Computed values

Crystal & Space group & Case & Method & Remark & Result \\
\hline
MnMoV$_{2}$ & P4/mmm & neutral Mo vacancy defect ($\mathrm{Va_{Mo}}$), supercell of 32 atoms & r2SCAN & - & mean outward displacement of first-shell atoms from the defect site -0.073 angstrom; largest host-atom relaxation distance 0.075 angstrom \\
NiBa$_{4}$ & Fdd2 & neutral native Ba interstitial ($\mathrm{Ba_{i}}$), supercell of 30 atoms & PBEsol & - & DOS near E$_{F}$ (about ±0.4 eV) 1.078 states/eV per atom \\
Pt$_{2}$Co$_{7}$Mn$_{3}$ & Pm & Co-site Ni (NiCo) (site 2 of 4), substituted fraction x = 1/14 & r2SCAN & doubtful: it includes the strain energy of another functional's geometry & ΔE$_{sub}$ -0.41 eV \\
SnPbSSe & Cm & S-site P (PS) (site 1 of 2), substituted fraction x = 1/9 & HSE06 & doubtful & ΔE$_{sub}$ 1.46 eV \\